First-principles data

Crystal	Space group	System	Functional	Result
WPd4Au	Pmmm	-	DFT-r2SCAN	ηQ(W) 0.83; electric field gradient Vzz at Au 2.91 ×10²¹ V/m²; ηQ(Au) 0.15; magnitude of CQ(Au) 38.5 MHz; max. NQR freq. (Au) 19.3 MHz
GaCa2Ba	P4/mmm, no. 123	-	DFT-r2SCAN	ηQ(Ba) 0.00; ηQ(Ca) 0.00; ηQ(Ga) 0.00
Sr2CuAuAl4	Amm2	-	DFT-r2SCAN	ηQ(Cu) 0.22; electric field gradient Vzz at Au -13.2 ×10²¹ V/m²; ηQ(Au) 1
Pt5Rh2Mo2	C2/m, no. 12	-	DFT-r2SCAN	ηQ(Mo) 0.21
AuPd2La2	P4/mbm, no. 127	-	DFT-r2SCAN	ηQ(La) 0.04; max. NQR freq. (La) 4.26 MHz
Pd2PtCu5	I4/mmm	-	DFT-r2SCAN	ηQ(Pd) 0.18; electric field gradient Vzz at Pt 4.75 ×10²¹ V/m²; ηQ(Pt) 0.00
IrCoRbS3	P2_1/m, no. 11	-	DFT-r2SCAN	ηQ(Co) 0.33
Ga4Pt5La2	Fmmm, no. 69	-	DFT-r2SCAN	ηQ(La) 0.22
Au2PdSrGe	Imm2, no. 44	-	DFT-r2SCAN	ηQ(Ge) 0.58
Ca8In2Ga	C2/m	-	DFT-r2SCAN	ηQ(Ga) 0.35
VMoCoPt	Pmmm	-	DFT-r2SCAN	ηQ(Mo) 0.57
Sc4Pd2CuAu	R-3m	-	DFT-r2SCAN	ηQ(Pd) 0.00; magnitude of CQ(Pd) 0.682 MHz; max. NQR freq. (Pd) 0.205 MHz
PaAg3Rb2Br12	R-3m, no. 166	-	r²SCAN+rVV10	ηQ(Ag) 0.04
Pt4Ni3Mo2	C2/m, no. 12	-	DFT-r2SCAN	ηQ(Mo) 0.90
LaSbTe	Pnma, no. 62	Sb-121 Mossbauer data	r²SCAN+rVV10	ηQ(Sb) 0.10
Pt2PdRh8	C2/m, no. 12	-	DFT-r2SCAN	ηQ(Pd) 0.75; electric field gradient Vzz at Pt -0.97 ×10²¹ V/m²; ηQ(Pt) 0.73
IrZr2Hf	I-42m, no. 121	-	DFT-r2SCAN	ηQ(Hf) 0.01; electric field gradient Vzz at Ir 24.4 ×10²¹ V/m²; ηQ(Ir) 0.72
VMoPt2	Cmmm	-	DFT-r2SCAN	ηQ(V) 0.57; electric field gradient Vzz at Pt -8.20 ×10²¹ V/m²; ηQ(Pt) 0.05
IrMn3Ta2	R-3m, no. 166	-	DFT-r2SCAN	ηQ(Mn) 0.37
IrRh2Mg	Imm2, no. 44	-	DFT-r2SCAN	ηQ(Rh) 0.22
IrRhMoV	Pmmm, no. 47	-	DFT-r2SCAN	ηQ(Mo) 0.56
PtPdRuNb	Pmmm, no. 47	-	DFT-r2SCAN	ηQ(Nb) 0.18
Pd2Y6Si	P-62m, no. 189	-	DFT-r2SCAN	ηQ(Pd) 0.00; ηQ(Si) 0.00
IrRhO4	Cmmm, no. 65	-	DFT-r2SCAN	ηQ(Rh) 0.24; electric field gradient Vzz at Ir -20.4 ×10²¹ V/m²; ηQ(Ir) 0.79; magnitude of CQ(Ir) 403 MHz; max. NQR freq. (Ir) 221 MHz
YRh2Pt3	Cmmm	-	DFT-r2SCAN	ηQ(Rh) 0.92
Pt9Fe2Nb	P4/mmm, no. 123	-	DFT-r2SCAN	ηQ(Nb) 0.73; ηQ(Fe) 0.07
OsRhYb2O6	C2/m, no. 12	-	DFT-r2SCAN	ηQ(Rh) 0.68; electric field gradient Vzz at Os 14.2 ×10²¹ V/m²; ηQ(Os) 0.62; magnitude of CQ(Os) 295 MHz; max. NQR freq. (Os) 157 MHz
LaNi2PtB	Imma	-	DFT-r2SCAN	ηQ(La) 0.06
AuTlBr6	P-1, no. 2	-	r²SCAN+rVV10	ηQ(Tl) 0.20; electric field gradient Vzz at Au 6.50 ×10²¹ V/m²; ηQ(Au) 0.06; magnitude of CQ(Au) 86.0 MHz; max. NQR freq. (Au) 43.0 MHz
PtNi2V	I-4m2, no. 119	-	DFT-r2SCAN	ηQ(V) 0.71; electric field gradient Vzz at Pt -1.87 ×10²¹ V/m²; ηQ(Pt) 0.01
ordered Rb0.5Li0.5HgCl3	R-3, no. 148	-	r²SCAN+rVV10	ηQ(Li) 0.00
IrRh2LaB	P4/mmm, no. 123	-	DFT-r2SCAN	ηQ(Rh) 0.11